First-principles data

| Formula | Case | Method | Length of the Sc–Br bond that is cleaved in the reaction [angstrom] | Scandium-bromine bond order from Mayer analysis for the bond that the reaction breaks | Length of the H–O bond that is cleaved in the reaction [angstrom] | Hydrogen-oxygen bond order from Mayer analysis for the bond that the reaction breaks | Distance between the Sc and O atoms that become bonded in the reaction [angstrom] | Mayer bond order of the new Sc–O bond made by the reaction |
|---|---|---|---|---|---|---|---|---|
| pre-reaction complex of the gas-phase protolysis Sc(CH3O)2Br + CH3OH → Sc(CH3O)3 + HBr | calculated as a singlet | ωB97X-D3(BJ) | 2.53 | 0.81 | 0.97 | 0.92 | 2.21 | 0.31 |